First-principles data

[r2SCAN+rVV10] Sc-substituted wurtzite AlN (25% of all cation sites) with substitution limited to every second c-plane cation layer, Al36Sc12N48 supercell, cell shape and volume relaxed to zero stress (remark: this method missed its lab check): ε∞ perpendicular to c = 4.84, high-frequency relative permittivity ε∞ along c = 4.94
[BEEF-vdW on rescaled rev-vdW-DF2 geometries] Mo3Si(110) slab with one Ta atom substituted at the Mo site 1.5 Å below its Si-terminated surface (remark: the same calculation in rev-vdW-DF2 missed its lab check on pure metals): reaction energy ΔE for host + Ta(s) → Ta-substituted host + Mo(s) = -0.18 eV, segregation energy relative to the equivalent site 4.1 Å below the surface (negative if this site is favored) = -0.03 eV